{"formula": "tetragonal V₅Sb₄", "sg": "I4/m, tetragonal", "xc": "DFT (r2SCAN)", "orientation-averaged linear CTE (100 K) [ppm/°C]": 7.3, "orientation-averaged linear CTE (200 K) [ppm/°C]": 10.5, "orientation-averaged linear CTE (300 K) [ppm/°C]": 11.3, "orientation-averaged linear CTE (400 K) [ppm/°C]": 11.6, "orientation-averaged linear CTE (500 K) [ppm/°C]": 11.7, "orientation-averaged linear CTE (700 K) [ppm/°C]": 11.7}